Computed values

When dimethylaluminium chloride adsorbed on Si(100)-(2×1) terminated by one Br on each dimer atom (coverage 0.85 per nm², reacted: split into AlCH3ClBr (with Br from the surface, unbound) and CH3 (on Si), 1 Al-C bond opened) is calculated with RPBE-D3//r²SCAN+rVV10 (remark: not checked against measurements; counts from the monomer, though the vapour can be largely dimers; other products may be lower), the reactive adsorption energy from the gas (negative if exothermic) is -1.18 eV.
When RuCp2 adsorbed on bare Ir(111) (coverage 0.98 per nm², reacted: split into RuC10H8 (on Ir) and 2 × H (on Ir), 2 C-H bonds opened) is calculated with rev-vdW-DF2 (remark: the same calculation in r2SCAN+rVV10 missed its lab check; other products may be lower), the reactive adsorption energy from the gas (negative if exothermic) is -2.20 eV.
When clean RuAl(110) with adsorbed PH3 (coverage 1.00 per nm², reacted: split into PH (on Ru) and 2 × H (on Ru), 2 P-H bonds opened) is calculated with r²SCAN+rVV10 (remark: this method missed its lab check; other products may be lower), the reactive adsorption energy from the gas (negative if exothermic) is -3.61 eV.
When MoOCl4 on θ-TaN(0001), clean Ta-terminated slab (coverage 1.12 per nm², reacted: split into MoCl2 (on Ta), O (on Ta) and 2 × Cl (on Ta), 1 Mo-O and 2 Mo-Cl bonds opened) is calculated with rev-vdW-DF2 (remark: the same calculation in r2SCAN+rVV10 missed its lab check; the surface is metastable, as it has a lower form), the reactive adsorption energy from the gas (negative if exothermic) is -10.23 eV.
We ran r²SCAN+rVV10 on ClF3 adsorbed on α-cristobalite SiO2(101) with 2.4 × 10¹⁴ OSiMe3 and 2.4 × 10¹⁴ OH per cm² (coverage 0.61 per nm², reacted: split into CH3Cl (with CH3 from the surface, unbound), CH3F (with CH3 from the surface, unbound) and 2 × F (on Si), 3 Cl-F bonds opened) (remark: not checked against measurements; one of several forms of this termination; other products may be lower) and found that its reactive adsorption energy from the gas (negative if exothermic) is -9.17 eV.
We ran RPBE-D3//r²SCAN+rVV10 on atomic H adsorbed on GaN(0001), with H on three in four of the top Ga atoms (coverage 0.95 per nm², reacted: H2 (with H from the surface, unbound)) (remark: not checked against measurements; the slab has an unscreened polarization field; other products may be lower) and found that its reactive adsorption energy from the gas (negative if exothermic) is -1.30 eV.
When H2O adsorbed on hydroxylated bixbyite Y2O3(111), with 3.1 bridging OH per nm² (coverage 0.52 per nm², reacted: split into OH (on Y) and H (on O), 1 O-H bond opened) is calculated with rev-vdW-DF2//r²SCAN+rVV10 (remark: not checked against measurements; other products may be lower), the reactive adsorption energy from the gas (negative if exothermic) is -0.98 eV.
We ran RPBE-D3//r²SCAN+rVV10 on GaMe3 adsorbed on Ge(100)-(2×1), with one OH and one H on each dimer, and every OH on the same side of the row (coverage 0.78 per nm², reacted: split into GaC2H7O (with OH from the surface, on O) and CH3 (on Ge), 1 Ga-C bond opened) (remark: not checked against measurements; other products may be lower) and found that its reactive adsorption energy from the gas (negative if exothermic) is -1.32 eV.